DFT results

β-Si3N4(0001) (NH2: 6.0 nm⁻², NH: 6.0 nm⁻²), band of the bend of NH bonded to two Si (the lower in wavenumber of 2 such; one mode per cell) at the reacting site before the step N-H* + SiMe3Cl → N-SiMe2Cl* + CH4, A_cell = 1.5 nm² | rev-vdW-DF2 (remark: not checked against measurements; less sure, as it couples to atoms that were held) | infrared intensity per cell for polarization perpendicular to the surface 0.1 km/mol
HfZrO4 (Pc), F on O's site next to interstitial H, an ordered alloy, in its lowest form at each charge | r²SCAN (remark: not checked against measurements) | relaxation volume ΔV_rel of the 0 charge state 2.6 Å^3 | biaxial strain coefficient of the formation energy, (001) plane, tensile strain positive, charge state q = 0 -1 meV/% | strain coefficient of the formation energy for uniaxial stress along [100], tension positive, charge state q = 0 12 meV/%
amorphous multicomponent oxide with In, Ga and Zn cations in a mole ratio of 1:1:4, Ga atom (bonded to 4 O; 2.42 Å from the defect) at an O vacancy (charge +2; the missing O was bonded to 1 Ga and 3 Zn; nearest metals Zn at 2.2 Å, Zn at 2.4 Å, Ga at 2.4 Å, Zn at 2.6 Å and Ga at 3.1 Å) | LAK on r2SCAN geometries (remark: such values missed their lab check; a learned potential made the glass) | ⁷¹Ga quadrupolar coupling constant C_Q 24.1 MHz
NiSi(010) surface step COH(ad) → CO(ad) + H(ad) (Ni/Si-terminated, cell edges b < a < c) | rev-vdW-DF2 | length of the breaking O-H bond in the transition state 1.36 Å | TS imaginary mode frequency with a frozen slab (absolute value) 1392 cm^-1 | Q_ads^TS (Bader, net) -1.56 e | ZPE(TS) − ZPE(reactant state) -0.17 eV
gas-phase reaction WO2F2 + NH3 → WO2F(NH2) + HF | CCSD(T)//PBE0-D3(BJ) (remark: not checked against measurements; the barrier from the reactants' complex may be much higher) | Δ‡H (one step, 298 K, from separated reactants) 31.1 kJ mol⁻¹
amorphous multicomponent oxide with In, Ga and Zn cations in a mole ratio of 2:2:1, O atom (bonded to 2 In and 1 Ga; 3.80 Å from the defect) at interstitial H (charge -1; as H on metal; nearest metals Ga at 1.5 Å, Ga at 2.5 Å, In at 2.6 Å, In at 3.0 Å and In at 3.1 Å) | r²SCAN (remark: such values missed their lab check; a learned potential made the glass; usually not the lowest form at this charge; includes a lasting rearrangement of the glass) | ¹⁷O quadrupole coupling constant (C_Q) 4.82 MHz | asymmetry parameter η of the electric field gradient tensor 0.59
GaMe3 adsorbed on fluorinated wurtzite ZnO(10-10), with 11.9 F per nm², coverage 0.75 per nm², reacted: split into GaC2H6 (on F and O) and CH3 (on Zn), 1 Ga-C bond opened | ωB97M-V//r2SCAN+rVV10 (remark: not checked against measurements; the surface is metastable, as it has a lower form; other products may be lower) | reactive adsorption energy E_ads vs. gas-phase adsorbate (more negative = stronger binding) -1.48 eV
WC (No. 187), migration of the O interstitial, fastest direction: [001] | r2SCAN + harmonic transition-state theory (remark: not checked against measurements; a lower path may have been missed; most of the impurity would be trapped at vacancies, so a measured diffusivity would be lower) | base-10 logarithm of the diffusivity D (m²/s) at 100 °C -44.2 | base-10 logarithm of the diffusivity D (m²/s) at 400 °C -26.9 | base-10 logarithm of the diffusivity D (m²/s) at 800 °C -18.9 | apparent activation energy of the diffusion coefficient at 400 °C 2.88 eV | log₁₀[D₀/(m² s⁻¹)] at 400 °C -5.3
amorphous Al2O3 with 7.2 OH per nm², reaction EtOH → OEt* + H* (by O-H scission; EtOH = ethanol), 1.11 nm² cell | rev-vdW-DF2//r2SCAN+rVV10 (remark: r2SCAN+rVV10 missed its lab check on barriers; one patch of a glass that a learned potential made; the slab has a lower form) | activation barrier relative to the adsorbed state 0.52 eV | ETS relative to the separated reactants -0.51 eV
Si0.5Ge0.5(100)-(2×1) with the dangling bond of every dimer atom saturated by one H, Zr atom (bonded to 4 Cl and H) of intact adsorbed ZrCl4, adsorbate coverage of 0.82 per nm² | r2SCAN ΔSCF on r2SCAN+rVV10 geometries (remark: not checked against measurements; one random arrangement of the alloy; less sure for a transition metal in a compound) | Zr 3d5/2 binding-energy shift excluding final-state relaxation, relative to Zr coordinated to 4 Cl in gaseous ZrCl4 -0.34 eV
bare α-quartz SiO2(0001), closed by siloxane bridges, recoil ejection of O from the surface, kick 25° from the outward normal at a random open azimuth to the O atom, which has 2 O-Si bonds to the surface and is outermost, 1.44 nm² cell at 0 K | PBEsol on r2SCAN geometries (remark: not checked against measurements) | neutral O removal energy at frozen geometry 9.23 eV
hexagonal La2O3 (No. 164), C atom occupying a La lattice site, charge +3, spin 1, about C1 symmetry, nucleus: O with 5 La at 2.70 to 2.79 Å and 2 O at 2.94 to 2.99 Å, with the most spin | r2SCAN on HSE06 geometries (remark: a lower, rearranged state exists; not fully relaxed; in a test radical the isotropic part was over 25% off the all-electron value) | ¹⁷O A_iso -43.5 MHz | anisotropic ¹⁷O hyperfine coupling constant b (A∥ = a + 2b) -58.9 MHz